Formula	Symmetry	Method	Calculated smallest direct gap [eV]
W₃S₂Se₂Te₂	P3m1	r2SCAN+D3(BJ)	1.534